trigonal LaZrNi2Ge2(11-20) surface (No. 164), 8.3 Å thick film by r2SCAN+rVV10 → E_vac − EF 4.0 eV
trigonal CaYCu2Ge2(11-20) surface (No. 164), 4.2 Å thick film by DFT-HSE06 → E_vac − EF 3.2 eV
Ag3Cu (P4/nmm), (100) surface, 7.1 Å film by r2SCAN+SOC → E_vac − EF 4.1 eV
monoclinic Sc8RuCu2(110) surface (No. 12), 13.4 Å thick film by DFT-HSE06 → E_vac − EF 3.2 eV
Co2ZnAl3 (P4/mmm), (101) surface, 10.9 Å film by optB86b-vdW → E_vac − EF 4.3 eV
monoclinic W5Ag2(110) surface (No. 12), 4.4 Å thick film by DFT-PBEsol → E_vac − EF 4.5 eV
cubic Li2PtAl(110) surface (No. 216), 8.5 Å thick film by DFT-PBEsol → E_vac − EF 4.0 eV
rhombohedral Fe2Co2Ge(0001) surface (No. 166), 12.4 Å thick film by DFT-r2SCAN → E_vac − EF 4.0 eV